Calculated properties

We ran ωB97M-V/SMD//B3LYP-D4 with no outer waters on [Sn(SO4)(OH)2(H2O)3] in aqueous solution (octahedral, singlet, ligand bound by 1 sulfuryl O; ligand, in any protonation state: sulfate) and found that its Wiberg bond order from Sn to the ligand's sulfuryl O is 0.48, its minimum Sn–OH Wiberg bond order is 0.66, its max. WBI(Sn–OH) is 0.67, its lowest Sn–OH2 Wiberg bond index is 0.33 and its maximum tin–water bond order (Wiberg) is 0.36.